Calculated properties

Calculations on monoclinic Cs₂Ac₂SeS₃ (Pm) with r2SCAN meta-GGA yield a formation energy of -2.17 eV per atom. With HSE06 hybrid DFT, we obtain for ZrTiIr6 (P4/mmm) (remark: doubtful: it includes the strain energy of another functional's geometry) a formation energy of -0.87 eV per atom. Calculations on tetragonal NbRu₃ (I4/mmm) with optB88-vdW yield a formation energy of -0.07 eV per atom. With DFT-LDA, we obtain for trigonal Ba₂ZnAu (P3m1) (remark: doubtful: it includes the strain energy of another functional's geometry) a formation energy of -0.24 eV per atom. With DFT (PBEsol), we obtain for rhombohedral GaAl₄N₂As₃ (R3m) a formation energy of -0.37 eV per atom. Calculations on SrMg2F6 (P-31m) with vdW-DF3-opt2 yield a formation energy of -3.81 eV per atom. Calculations on rhombohedral BiP₃S₂Te₄ (R3m) with r²SCAN+D3(BJ) yield a formation energy of 0.08 eV per atom. With DFT-LDA, we obtain for monoclinic In₂AlSb₃ (Cm) a formation energy of 0.01 eV per atom. With GAM, we obtain for monoclinic Fr₂Li₃I₂Br₃ (C2/m) (remark: doubtful: it includes the strain energy of another functional's geometry) a formation energy of -1.47 eV per atom. With SOGGA11, we obtain for cubic AlNbO₄ (F4̄3m) a formation energy of -2.78 eV per atom. Calculations on monoclinic Hg₂As₃Br (C2/c) with PET-MAD-S 1.6+D3(BJ) (machine-learned potential) yield a formation energy of -0.25 eV per atom. Calculations on Nb2AsP (Imm2) with r2SCAN meta-GGA yield a formation energy of -0.95 eV per atom. Calculations on tetragonal Li₂RbPS₄ (I4̄2m) with r2SCAN meta-GGA yield a formation energy of -1.13 eV per atom. With DFT-LDA, we obtain for Zr3FeZn2 (P4/mmm) (remark: doubtful: it includes the strain energy of another functional's geometry) a formation energy of -0.26 eV per atom. With r²SCAN+SOC, we obtain for rhombohedral Hf₂WAl₃ (R3̄m) a formation energy of -0.40 eV per atom. Calculations on Mg2YNbO6 (R3) with SevenNet-0 (machine-learned potential) yield a formation energy of -2.90 eV per atom.